First-principles data

formula	symmetry	theory	formation enthalpy [eV per atom]
orthorhombic Hf3BO	Pnma, #62	DFT (r2SCAN)	-1.49
Ba8RuTa15O48	P312	DFT (r2SCAN)	-3.16
orthorhombic AgCuWS4	I222, #23	DFT (r2SCAN)	-0.47
HfTiMoO7	P21/m	r2SCAN+rVV10	-2.92